Calculations on hexagonal PtMoTe4 (P-6m2, hexagonal) with DFT (LDA) (remark: doubtful: it includes the strain energy of another functional's geometry) yield a formation energy of -0.15 eV/atom.
Calculations on rhombohedral NbTi3C2N2 (R3m, rhombohedral) with SCAN+rVV10 (remark: doubtful: it includes the strain energy of another functional's geometry) yield a formation energy of -1.41 eV/atom.
Calculations on tetragonal Cr8Nb (I4/mmm, tetragonal) with DFT (LDA) (remark: doubtful: it includes the strain energy of another functional's geometry) yield a formation energy of 0.09 eV/atom.
With r2SCAN+D3(BJ), we obtain for hexagonal Ga2CdSiO6 (P-6m2, hexagonal) a formation energy of -1.69 eV/atom.
With RPA@r2SCAN, we obtain for rhombohedral HgZrS2 (R-3m, rhombohedral) a formation energy of -1.34 eV/atom.
With MACE-MPA-0 (machine-learned potential), we obtain for cubic SnAlNb6C2 (Fm-3m, cubic) a formation energy of -0.31 eV/atom.
With vdW-DF2, we obtain for rhombohedral In7PAs4Sb2 (R3m, rhombohedral) (remark: doubtful: it includes the strain energy of another functional's geometry) a formation energy of -0.10 eV/atom.
With DFT-PBEsol, we obtain for monoclinic TiCuTlSe3 (P2_1/m, monoclinic) a formation energy of -0.73 eV/atom.